NiFeN [#123] by r2SCAN (remark: the magnetic order is undecided) → maximum local magnetic moment 2.65 μB, saturation magnetization 1.15 T, unsigned degree of spin polarisation at EF 24 %, energy gain of the FM state over the most stable alternative spin configuration 2 meV per magnetic atom
Ta3Fe2Si [#12] by r2SCAN → maximum local magnetic moment 2.42 μB, saturation magnetization 0.00 T, unsigned degree of spin polarisation at EF 0.00 %, energy gain of the FM state over the most stable alternative spin configuration -28 meV per magnetic atom
CuMnFeO4 [P4122] by r2SCAN → maximum local magnetic moment 3.58 μB, saturation magnetization 0.00 T, energy gain of the FM state over the most stable alternative spin configuration -199 meV per magnetic atom
Mg2MnGa2V3O2(PO4)4(OH)F [#6] by r2SCAN+U → maximum local magnetic moment 3.92 μB, saturation magnetization 0.00 T, energy gain of the FM state over the most stable alternative spin configuration -85 meV per magnetic atom